DFT results

diffusion of Mn along the fcc Cu Σ5 (210)[001] symmetric tilt GB; RPBE (remark: the same calculation in r2SCAN missed its lab check); migration barrier of the pair of substitutional Mn and a vacancy on Cu sites (along [001]) 0.71 eV; migration barrier of the pair of substitutional Mn and a vacancy on Cu sites (along [1-20]) 0.74 eV; migration barrier of the Mn interstitial or interstitialcy (along [001]) 0.89 eV; migration barrier of the Mn interstitial or interstitialcy (along [1-20]) 1.05 eV